First-principles data

Ba5B4O10F2 [C2/c, #15], Si(B) (site 2 of 2), 1 out of 8
functional: DFT (PBEsol)
net spin moment of the cell: 1 μB
largest spin moment on one atom: 0.090 μB

CdZn4O5 [Imm2], As substituting for O (next to 2 Cd and 2 Zn), 1 in 15
functional: DFT (PBEsol)
remark: doubtful: two programs disagree under PBEsol
net spin moment of the cell: 0.963 μB
largest spin moment on one atom: 0.265 μB